compound & space group & method & remark & ΔE$_{f}$ [eV/atom] \\
\hline
orthorhombic Bi$_{2}$S$_{2}$ICl & Pmn2$_{1}$ & DFT (LDA) & doubtful: it includes the strain energy of another functional's geometry & -0.72 \\
orthorhombic HoFeCrSi$_{2}$ & Pbcm & DFT-PBE & - & -0.39 \\